Within r2SCAN meta-GGA, Cu diffusion along the Σ9 (221)[1-10] symmetric tilt grain boundary in fcc Al (remark: this method missed its lab check) is found to have an E_m of the substitutional Cu–Al vacancy pair along [1-10] of 0.53 eV, an E_m of the substitutional Cu–Al vacancy pair along [11-4] of 0.88 eV, a migration energy of the Cu interstitial or interstitialcy along [1-10] of 0.57 eV and a migration energy of the Cu interstitial or interstitialcy along [11-4] of 1.28 eV.